Pt5Ni3 (I-4m2)
functional: EAM (force field)
second-order elastic constant C44: 86.86 GPa
VRH Poisson's ratio: 0.375
longitudinal sound speed in the polycrystalline material: 4.219 km/s
speed of sound (shear waves, polycrystal): 1.885 km/s
Debye temperature derived from elastic moduli: 267.3 K

intermetallic IrCu₆ (R3̄m)
functional: SevenNet-l3i5 (machine-learned potential)
second-order elastic constant C44: 38.59 GPa
VRH Poisson's ratio: 0.366
longitudinal sound speed in the polycrystalline material: 4.658 km/s
speed of sound (shear waves, polycrystal): 2.144 km/s
Debye temperature derived from elastic moduli: 310.4 K

Ti2Au2AlGa (P-4m2)
functional: PET-OMat-S (machine-learned potential)
second-order elastic constant C44: 66.96 GPa
VRH Poisson's ratio: 0.298
longitudinal sound speed in the polycrystalline material: 4.647 km/s
speed of sound (shear waves, polycrystal): 2.494 km/s
Debye temperature derived from elastic moduli: 311.2 K

C15 Co₂Ta
functional: PBEsol
second-order elastic constant C44: 155.1 GPa
maximum local spin moment: 0.293 Bohr magnetons
VRH Poisson's ratio: 0.283
longitudinal sound speed in the polycrystalline material: 5.791 km/s
speed of sound (shear waves, polycrystal): 3.187 km/s
Debye temperature derived from elastic moduli: 459.5 K

Fe2PtPdNi4 (P4/mmm)
functional: EAM (force field)
second-order elastic constant C44: 90.43 GPa
VRH Poisson's ratio: 0.346
longitudinal sound speed in the polycrystalline material: 4.591 km/s
speed of sound (shear waves, polycrystal): 2.229 km/s
Debye temperature derived from elastic moduli: 326.7 K

MgIr2CoC (P4/mmm)
functional: SevenNet-l3i5 (machine-learned potential)
second-order elastic constant C44: 41.13 GPa
VRH Poisson's ratio: 0.390
longitudinal sound speed in the polycrystalline material: 4.819 km/s
speed of sound (shear waves, polycrystal): 2.047 km/s
Debye temperature derived from elastic moduli: 294.8 K

intermetallic TaPdCuIn (F4̄3m)
functional: r2SCAN
second-order elastic constant C44: 85.75 GPa
VRH Poisson's ratio: 0.396

nickel aluminum germanide (NiAlGe) (F4̄3m)
functional: WC
second-order elastic constant C44: 67.19 GPa
VRH Poisson's ratio: 0.307
longitudinal sound speed in the polycrystalline material: 5.937 km/s
speed of sound (shear waves, polycrystal): 3.135 km/s
Debye temperature derived from elastic moduli: 426.1 K